Simulation summary

ZrMn4P2 (P42/mnm) was studied in a learned potential, where its ΔE from this crystal to the lowest-energy alternative found by structure search (both optimized with a machine-learned interatomic potential) equals 130 meV/atom.

Tl2Hg3Te4 (C2/c, No. 15) was studied in DFT-PBE, where its ρ equals 7.91 g/cm^3, its energy relative to competing phases equals 14 meV/atom and its atomization energy per atom equals 1.78 eV/atom.

Within DFT-PBE, Sc2Te (P-3m1, No. 164) is found to have a ρ of 4.57 g/cm^3, an energy relative to competing phases of 220 meV/atom, an atomization energy per atom of 4.15 eV/atom and a Fermi-level density of states of 1.13 per eV per atom.

Within DFT-r2SCAN, Ba3Pb2O7 (Cmcm, No. 63) is found to have a ΔEf of -2.1 eV/atom.

Within r2SCAN+rVV10, NaNi2O4 (R-3m, No. 166) is found to have a ρ of 4.51 g/cm^3, an energy relative to competing phases of 10 meV/atom and an atomization energy per atom of 4.47 eV/atom.

iron sesquisulfide (Cc, No. 9) was studied in DFT-r2SCAN, where its largest atomic magnetic moment equals 3.35 Bohr magnetons, its magnetisation μ0M equals 0.00 T and its lowest energy among non-FM spin configurations, referenced to FM equals -555 meV per magnetic atom.

Ac2NiCoO6 (P-3m1, No. 164) was studied in r2SCAN+U, where its magnetization M equals 0.3 Bohr magnetons per atom.

Within DFT-r2SCAN, CuMnCrO4 (Imma, No. 74) is found to have a magnetization M of 0.0 Bohr magnetons per atom.

Within DFT-PBE, cesium strontium bromide (Cmcm, No. 63) is found to have a volume per atom of 41 Å³/atom.

Within DFT-r2SCAN, KSnCl3 (Pnma) is found to have a magnetization M of 0.0 Bohr magnetons per atom.

europium(II) chloride fluoride (P4/nmm, No. 129) was studied in r2SCAN+U, with Eu²⁺ and U = 5 eV, where its position of the lowest unoccupied 4f level (r2SCAN+U) equals 13.3 eV and its energy position of the topmost occupied 4f state from r²SCAN+U equals 2.7 eV.

Fe7As (I4/mmm, No. 139) was studied in DFT-r2SCAN, where its volume per atom equals 12 Å³/atom.